Computed values

1. ordered Ag2Mo0.5W0.5O4 [F-43m]: DFT-HSE06 computed band gap 3.49 eV
2. florenskyite (FeTiP): DFT-PBEsol computed band gap 0.00 eV
3. GaAuNi$_{2}$, (100) film, approximately 9 Å thick, indexed in the ordered unit cell, with Co on the outermost Ni sites: DFT-HSE06 computed band gap 0.00 eV
4. HfMgAs$_{2}$(11$\bar{2}$0) [R$\bar{3}$m, No. 166], film 9.5 angstroms in thickness: DFT-PBEsol computed band gap 0.00 eV
5. Ru$_{4}$Mo$_{3}$W(11$\bar{2}$0) [P$\bar{6}$m2, No. 187], film 6.9 angstroms in thickness: DFT-HSE06 computed band gap 0.00 eV
6. In$_{2}$Pt$_{2}$Sr(110) [C2/m, No. 12], film 12.1 angstroms in thickness: DFT-HSE06 computed band gap 0.00 eV
7. stannous telluride (SnTe) [Fmmm, No. 69]: HISS computed band gap 0.00 eV; vs experiment: SnTe (phase not stated): band gap 0.3 eV (8e+20 carriers per cm³, 4.2 K, p-type, tunnelling)
8. Ir$_{5}$Sc$_{6}$ [Immm, No. 71]: DFT-HSE06 computed band gap 0.00 eV